First-principles data

CsSbS2 (P21/c) by HSE06 -> calculated minimum direct band gap 2.79 eV, calculated electronic band gap Eg with SOC included 2.60 eV
trigonal LaGaTeO6 (No. 163) by HSE06 -> calculated minimum direct band gap 5.35 eV
hexagonal Ca3SbBO3 (No. 194) by HSE06 -> calculated minimum direct band gap 3.24 eV
orthorhombic magnesium selenite (No. 62) by HSE06 -> calculated minimum direct band gap 5.93 eV
ThTiO4 (I41/amd) by HSE06 -> calculated minimum direct band gap 5.80 eV, calculated electronic band gap Eg with SOC included 5.46 eV, calculated density 6.44 g/cm^3, energy above the convex hull of competing phases 19 meV atom⁻¹
monoclinic Ag2HgSnSe3S (No. 8) by HSE06 -> calculated minimum direct band gap 0.60 eV
monoclinic AgAlTeS (No. 9) by HSE06 -> calculated minimum direct band gap 2.43 eV
orthorhombic disilver sulfide (No. 63) by HSEsol -> calculated minimum direct band gap 1.98 eV, calculated electronic band gap Eg with SOC included 1.95 eV, calculated density 6.70 g/cm^3; vs expt.: Ag2S (P21/c): band gap = 1.06 eV, band gap = 1.1 eV; Ag2S (acanthite/argentite): density = 7.248 g/cm³
cubic ordered Mg0.75Hg0.25Se (No. 215) by HSE06 -> calculated minimum direct band gap 2.33 eV
ZrS2 (P-3m1) by HSE06+D3 -> calculated minimum direct band gap 2.21 eV, calculated density 4.02 g/cm^3, energy above the convex hull of competing phases -48 meV atom⁻¹; vs expt.: density = 3.87 g/cm³ (hexagonal)
rhombohedral Ba3Ta2O8 (No. 166) by r2SCANh -> calculated minimum direct band gap 6.09 eV, calculated density 6.61 g/cm^3, energy above the convex hull of competing phases 55 meV atom⁻¹
Y3O4Cl (Cmcm) by HSE06 -> calculated minimum direct band gap 5.70 eV, calculated electronic band gap Eg with SOC included 5.70 eV